DFT results

hexagonal dipalladium silicide
functional: rev-vdW-DF2
shortest Pd-Pd distance: 2.826 Å
shortest Pd-Si distance: 2.422 Å